Computed values

crystal; case; theory; remark; result
SiBr3CH3(ads) → SiBr3(ads) + CH3(ads) on C54-phase TiSi2(111) with Si termination; -; harmonic transition-state theory on RPBE//rev-vdW-DF2; -; "log10 of the reverse rate constant in s⁻¹ at 300 °C, per site at unit coverages -1.4; log10 of the reactive sticking coefficient at 300 °C -21.9"
ALD surface step CH3CH2OH* + F* → CH3CH2O* + HF* on Mo(110) with 10.7 nm⁻² of preadsorbed F; slab cell with a surface area of 1.12 nm²; harmonic transition-state theory on RPBE//rev-vdW-DF2; "an adsorbed state may be short-lived; the layer has a lower arrangement that the search missed"; log10 of the reverse rate constant in s⁻¹ at 300 °C, per site at unit coverages 8.7
the reaction Al(CH3)3Cl* + RuCl3* → Al(CH3)2Cl* + Ru(CH3)Cl3* on Ru(0001); -; harmonic transition-state theory on r²SCAN+rVV10//rev-vdW-DF2; "the same calculation in rev-vdW-DF2 missed its lab check on barriers; the barrier may be far too high, as the path may not begin at the reactant's lowest pose; the path may not begin at the reactant's pose; only an estimate, as no saddle converged"; log10 of the reverse rate constant in s⁻¹ at 300 °C, per site at unit coverages -0.3
the reaction Si2H6* → SiH3SiH2* + H* on Rh(111) precovered with 6.0 Cl per nm²; 1.01 nm² cell; harmonic transition-state theory on r²SCAN+rVV10//rev-vdW-DF2; "the same calculation in rev-vdW-DF2 missed its lab check on clean surfaces' barriers; a bond is so stretched that an adsorbate may be little more than its pieces; an adsorbed state may be short-lived; the saddle has no imaginary mode on a rigid slab; the saddle is mainly another motion than the bond's breaking; the slab's lower magnetic state isn't used"; log10 of the reverse rate constant in s⁻¹ at 300 °C, per site at unit coverages -17.5
MoO2Cl2 + SiH3 → MoO2Cl + SiH3Cl reaction with all species adsorbed on the Si-terminated (112) surface of the tetragonal phase of MoSi2; -; harmonic transition-state theory on r²SCAN+rVV10//rev-vdW-DF2; "the same calculation in rev-vdW-DF2 missed its lab check on barriers; the surface itself rearranges; only an estimate, as no saddle converged"; log10 of the reverse rate constant in s⁻¹ at 300 °C, per site at unit coverages -18.0